First-principles data

PuI₄ (P-1, triclinic) by r2SCAN+rVV10 => mean Bader basin volume (Pu) 21.3 Å³, mean Bader basin volume (I) 46.4 Å³
VMn₄Ga₃ (P4/mmm, tetragonal) by r²SCAN => mean Bader basin volume (V) 12.0 Å³, mean Bader basin volume (Mn) 13.4 Å³, mean Bader basin volume (Ga) 16.1 Å³
NaMgAl(SO₄)₃ (R3c, rhombohedral) by r²SCAN => mean Bader basin volume (Na) 9.3 Å³, mean Bader basin volume (Mg) 4.3 Å³, mean Bader basin volume (Al) 3.3 Å³, mean Bader basin volume (S) 3.4 Å³, mean Bader basin volume (O) 15.7 Å³
Y₃InP (Pnma, orthorhombic) by r2SCAN+rVV10 => mean Bader basin volume (Y) 19.4 Å³, mean Bader basin volume (In) 45.2 Å³, mean Bader basin volume (P) 30.7 Å³
Mg₅Pt₆Zn (Cmmm, orthorhombic) by r²SCAN => mean Bader basin volume (Mg) 5.1 Å³, mean Bader basin volume (Pt) 24.3 Å³, mean Bader basin volume (Zn) 11.1 Å³
Zr₂CTe (R3m, rhombohedral) by r²SCAN => mean Bader basin volume (Zr) 14.0 Å³, mean Bader basin volume (C) 15.9 Å³, mean Bader basin volume (Te) 28.9 Å³
Rb2Li3Br5 (C2/m) by r2SCAN+rVV10 => mean Bader basin volume (Rb) 27.9 Å³, mean Bader basin volume (Li) 3.9 Å³, mean Bader basin volume (Br) 42.7 Å³
Y₂MgNi₂ (Cmmm, orthorhombic) by r²SCAN => mean Bader basin volume (Y) 17.8 Å³, mean Bader basin volume (Mg) 20.7 Å³, mean Bader basin volume (Ni) 24.0 Å³
Ag8In (I4/mmm) by r²SCAN => mean Bader basin volume (Ag) 17.7 Å³, mean Bader basin volume (In) 18.1 Å³
CaAcAgTe₃ (P2₁/m, monoclinic) by r2SCAN+rVV10 => mean Bader basin volume (Ag) 21.3 Å³, mean Bader basin volume (Ca) 14.5 Å³, mean Bader basin volume (Ac) 27.1 Å³, mean Bader basin volume (Te) 44.1 Å³
MnScInTe3 (P21/m) by r2SCAN+rVV10 => mean Bader basin volume (Mn) 15.0 Å³, mean Bader basin volume (Sc) 12.1 Å³, mean Bader basin volume (In) 29.7 Å³, mean Bader basin volume (Te) 41.8 Å³
SrZrRh (P4/nmm) by r²SCAN => mean Bader basin volume (Sr) 23.6 Å³, mean Bader basin volume (Zr) 17.5 Å³, mean Bader basin volume (Rh) 39.9 Å³
ScMnFeB2 (I-4m2) by r²SCAN => mean Bader basin volume (Sc) 9.4 Å³, mean Bader basin volume (Mn) 10.7 Å³, mean Bader basin volume (Fe) 11.3 Å³, mean Bader basin volume (B) 10.9 Å³
Ba₂MgAg₃Zn₄ (P-4m2, tetragonal) by r²SCAN => mean Bader basin volume (Ba) 27.7 Å³, mean Bader basin volume (Mg) 10.0 Å³, mean Bader basin volume (Ag) 26.9 Å³, mean Bader basin volume (Zn) 22.9 Å³
VNiGa (P-62m, hexagonal) by r²SCAN => mean Bader basin volume (V) 10.6 Å³, mean Bader basin volume (Ni) 13.6 Å³, mean Bader basin volume (Ga) 14.1 Å³
Sc₅MgAl₃ (P6₃/mcm, hexagonal) by r²SCAN => mean Bader basin volume (Sc) 13.8 Å³, mean Bader basin volume (Mg) 8.6 Å³, mean Bader basin volume (Al) 36.5 Å³
ScMn₃Pt₁₂ (P4/mmm, tetragonal) by r²SCAN => mean Bader basin volume (Sc) 9.0 Å³, mean Bader basin volume (Mn) 9.6 Å³, mean Bader basin volume (Pt) 17.0 Å³
SrRu2IrGa4 (R-3m) by r²SCAN => mean Bader basin volume (Sr) 20.0 Å³, mean Bader basin volume (Ru) 20.9 Å³, mean Bader basin volume (Ir) 18.1 Å³, mean Bader basin volume (Ga) 15.7 Å³
RaSrF₄ (I4₁/amd, tetragonal) by r²SCAN => mean Bader basin volume (Ra) 27.5 Å³, mean Bader basin volume (Sr) 17.1 Å³, mean Bader basin volume (F) 16.4 Å³
C13H18N2O3Sn (P-1) by r2SCAN+rVV10 => mean Bader basin volume (N) 14.1 Å³, mean Bader basin volume (H) 6.5 Å³, mean Bader basin volume (Sn) 13.1 Å³, mean Bader basin volume (C) 9.7 Å³, mean Bader basin volume (O) 14.0 Å³
CoNiPt (I4mm) by r²SCAN => mean Bader basin volume (Co) 10.4 Å³, mean Bader basin volume (Ni) 10.8 Å³, mean Bader basin volume (Pt) 16.1 Å³
HfAuIn₂ (P4/mmm, tetragonal) by r²SCAN => mean Bader basin volume (Hf) 15.8 Å³, mean Bader basin volume (Au) 24.4 Å³, mean Bader basin volume (In) 20.4 Å³
cryolite-type Na₃TiF₆ by r2SCAN+U => mean Bader basin volume (Na) 8.2 Å³, mean Bader basin volume (Ti) 8.0 Å³, mean Bader basin volume (F) 15.6 Å³
Y₂CuIn (Fm-3m, cubic) by r²SCAN => mean Bader basin volume (Y) 17.6 Å³, mean Bader basin volume (Cu) 25.8 Å³, mean Bader basin volume (In) 35.4 Å³
TaP₄S₆Cl₅ (P-1, triclinic) by r2SCAN+rVV10 => mean Bader basin volume (Ta) 11.1 Å³, mean Bader basin volume (P) 17.2 Å³, mean Bader basin volume (S) 27.3 Å³, mean Bader basin volume (Cl) 29.9 Å³
TlTiWO₅F (Ima2, orthorhombic) by r²SCAN => mean Bader basin volume (Tl) 33.7 Å³, mean Bader basin volume (Ti) 6.9 Å³, mean Bader basin volume (W) 8.8 Å³, mean Bader basin volume (O) 14.4 Å³, mean Bader basin volume (F) 14.4 Å³
BaInMoF₆ (P-3, trigonal) by r2SCAN+U => mean Bader basin volume (Ba) 25.1 Å³, mean Bader basin volume (In) 28.9 Å³, mean Bader basin volume (Mo) 13.6 Å³, mean Bader basin volume (F) 15.3 Å³
Li₃CeBi₂S₆ (C2/m, monoclinic) by r²SCAN => mean Bader basin volume (Li) 4.1 Å³, mean Bader basin volume (Ce) 20.1 Å³, mean Bader basin volume (Bi) 21.3 Å³, mean Bader basin volume (S) 31.4 Å³
AcRhF₇ (P2₁, monoclinic) by r²SCAN => mean Bader basin volume (Rh) 10.5 Å³, mean Bader basin volume (Ac) 20.9 Å³, mean Bader basin volume (F) 14.9 Å³
YMoFe₁₁ (Imm2, orthorhombic) by r²SCAN => mean Bader basin volume (Y) 14.2 Å³, mean Bader basin volume (Mo) 15.9 Å³, mean Bader basin volume (Fe) 13.1 Å³
LiSmGe (P-62m, hexagonal) by r²SCAN => mean Bader basin volume (Li) 3.8 Å³, mean Bader basin volume (Sm) 21.5 Å³, mean Bader basin volume (Ge) 39.4 Å³
FeNiRhZn (F-43m, cubic) by r²SCAN => mean Bader basin volume (Fe) 10.6 Å³, mean Bader basin volume (Ni) 12.1 Å³, mean Bader basin volume (Rh) 16.6 Å³, mean Bader basin volume (Zn) 10.8 Å³